[HSE03] KHSe (R3m): elastic constant C13 = 7.90 GPa, elastic constant C33 = 16.44 GPa, elastic constant C44 = 8.59 GPa, Poisson's ratio (Hill average) = 0.330, longitudinal speed of sound in a polycrystal = 2.792 km/s, transverse speed of sound in a polycrystal = 1.405 km/s
[LDA] distrontium germanide (Sr2Ge) (Fm-3m) (remark: doubtful: the gap is so narrow that the bands may be inverted): hole mass (harmonic mean over directions) = 0.469 m_e
[r²SCAN] ordered Mg0.2Cd0.8Se (I-4m2): elastic Debye temperature = 193.7 K
[PBEsol+DMFT] Ti4SnN2O (P-6m2): largest lasting moment of a d shell in the paramagnet = 0.119 μB, largest instantaneous moment of a d shell = 1.556 μB, mass enhancement of the quasiparticles = 1.217
[Stillinger-Weber (force field)] HgZn3SeTe3 (Pmm2), [100], [010] shear strain component = +1.12%: energy relative to the unstrained cell = 0.184 meV/atom, shear stress = 0.186 GPa
[optB88-vdW] Ta2Ru3Al (Cmmm): volume = 15.2 Å³ per atom
[HSE06] LaMo2Si2N (I4/mmm): theoretical band gap = 0.00 eV
[HSE06] Sr2MnPbTe4 (P2/m): volume = 33.8 Å³ per atom
[r²SCAN] Sn2Si7C (R3m), biaxial ε_∥ = -0.75%, (0001) plane: lattice constant a = 3.837 Å, lattice constant c = 47.95 Å, density = 3.635 g/cm³, mean distance to the nearest neighbour = 2.265 Å, shortest distance from Si to its first shell of neighbours = 1.899 Å, longest distance from Si to its first shell of neighbours = 2.618 Å
[r²SCAN] CdZn3W4O16 (P2), -1% biaxial strain in the (100) plane (remark: without LO-TO splitting): highest zone-center phonon = 905 cm⁻¹
[PBEsol] Mg2Zn2STe3 (Pmm2): formation energy = -0.69 eV per atom
[PBEsol] HfTi2SnC4 (P3m1) (remark: doubtful): static dielectric constant = 29.7
[r2SCAN+SOC] MgCu4S3Te2 (R3m): density of states within about 0.2 eV of the Fermi level = 0.734 states/eV per atom
[Stillinger-Weber (force field)] ordered ZnS0.5Se0.5 (R3m), biaxial ε_∥ = +2%, (0001) plane: energy relative to the unstrained cell = 7.075 meV/atom, mean in-plane stress, positive in tension = 2.600 GPa
[r2SCAN+D3(BJ)] NbSn3S8 (P-3m1), 0.5 GPa: volume = 22.2 Å³ per atom
[HISS] Ir2Ni (P-3m1), -1% uniaxial strain parallel to [11-20]: magnetic moment = 0.37 μB per atom
[PBEsol] Y2Sc2CSb2 (I4/mmm): formation energy = -1.01 eV per atom
[HSE06] NaSbSe2 (R-3m): theoretical smallest direct gap = 1.451 eV; vs observed: NaSbSe2 (Fm-3m): band gap 1.3 eV (298 K, approximate)
[PET-OMAD-S (machine-learned potential)] HgSbP (P3m1): shear modulus (Hill average) = 14.32 GPa, Young's modulus (Hill average) = 38.68 GPa, elastic constant C11 = 76.19 GPa, elastic constant C12 = 33.24 GPa, elastic constant C13 = 35.49 GPa, elastic constant C33 = 43.85 GPa
[PBEsol] Ga3AlSb3As (Pm): longitudinal speed of sound in a polycrystal = 4.322 km/s, transverse speed of sound in a polycrystal = 2.450 km/s, elastic Debye temperature = 269.8 K
[r²SCAN] TiMoGe2Si2 (Amm2), +2% uniaxial strain parallel to [001]: lowest optical phonon at the zone centre (negative if imaginary) = 136.5 cm⁻¹
[r²SCAN] hexagonal MnCoGe (remark: without LO-TO splitting): highest zone-center phonon = 301 cm⁻¹
[PBEsol] CuPbAsO4 (P-1), biaxial ε_∥ = -0.75%, (001) plane: lowest optical phonon at the zone centre (negative if imaginary) = 51.24 cm⁻¹, mean electronic relative permittivity = 4.852, long-wavelength refractive index (mean over directions) = 2.203
[HSE06] ordered HgS0.125Se0.875 (P3m1), with the lattice vectors of Cd8SSe7: theoretical band gap = 0.00 eV
[MACE-MPA-0 (machine-learned potential)] CaMg5As4 (P-3m1), -4.5% biaxial strain in the (10-10) plane, other dimensions held (remark: without LO-TO splitting): highest zone-center phonon = 302 cm⁻¹
[AM05] BaAuSi3 (I4mm): density of states within about 0.2 eV of the Fermi level = 0.244 states/eV per atom
[BEEF-vdW] Hf2TaNbGe2 (Immm): volume = 18.5 Å³ per atom
[HSE06] Ta2Ru (P-3m1) (remark: doubtful: it includes the strain energy of another functional's geometry): formation energy = -0.44 eV per atom
[r²SCAN] Nb5C2N3 (P-6m2): phonon-limited resistivity at 300 K = 22.5 μΩ cm
[vdW-DF-cx] Hf2Mn3Fe (R-3m), +2% uniaxial strain parallel to [0001]: magnetic moment = 0.46 μB per atom
[LDA] ordered W0.75Mo0.25C (Pmm2): density of states within about 0.2 eV of the Fermi level = 0.178 states/eV per atom
[HSE06] indium sesquioxide (In2O3) (P63/mmc), 6 GPa: change in volume = -3.310 %